Simulation summary

* Ge2VO6 (110) surface (space group No. 15): the study of adsorption in HSE06 (starting from r²SCAN's structures) adsorption energy of OH by HSE06 0.21 eV
* ilmenite (FeTiO3), (0001)-oriented surface: the study of adsorption in HSE06 (starting from r²SCAN's structures) adsorption energy of OH by HSE06 -0.10 eV
* NaLaTiO4 (space group P4/nmm), (001) surface: the study of adsorption in HSE06 (starting from r²SCAN's structures) adsorption energy of OH by HSE06 2.41 eV
* ZrGeO4 (space group I41/a), (001) surface: the study of adsorption in HSE06 (starting from r²SCAN's structures) adsorption energy of OH by HSE06 2.11 eV
* Ti3TaIn2 (space group P4/mmm), (001) surface: the study of adsorption in HSE06 (starting from r²SCAN's structures) adsorption energy of OH by HSE06 -1.73 eV, adsorption energy of Cl by HSE06 -2.70 eV, adsorption energy of Cl less that of OH by HSE06 -0.972 eV
* Mg2CdO3 (10-12) surface (space group No. 164): the study of adsorption in HSE06 (starting from r²SCAN's structures) adsorption energy of OH by HSE06 2.01 eV
* natisite-type Na2TiGeO5 (001) surface: the study of adsorption in HSE06 (starting from r²SCAN's structures) (remark: at this coverage) adsorption energy of OH by HSE06 2.671 eV
* shandite-type Pd3Pb2Se2 (0001) surface: the study of adsorption in HSE06 (starting from r²SCAN's structures) adsorption energy of OH by HSE06 0.45 eV, adsorption energy of O by HSE06 2.34 eV, adsorption energy of O less that of OH by HSE06 1.90 eV
* Al2Mo3O12 (100) surface (space group No. 60): the study of adsorption in HSE06 (starting from r²SCAN's structures) adsorption energy of OH by HSE06 2.37 eV
* In3Se4 (0001) surface (space group No. 166): the study of adsorption in HSE06 (starting from r²SCAN+rVV10's structures) adsorption energy of OH by HSE06 0.87 eV
* Bi2Ga4O9 (space group Pbam), (001) surface: the study of adsorption in HSE06 (starting from r²SCAN's structures) adsorption energy of OH by HSE06 2.22 eV
* monoclinic wolframite ScNbO4 (010) surface: the study of adsorption in HSE06 (starting from r²SCAN's structures) adsorption energy of OH by HSE06 2.17 eV
* TbNi2Zn9 (210) surface (space group No. 141): the study of adsorption in HSE06 (starting from r²SCAN's structures) adsorption energy of OH by HSE06 -1.49 eV, adsorption energy of Cl by HSE06 -2.23 eV, adsorption energy of Cl less that of OH by HSE06 -0.732 eV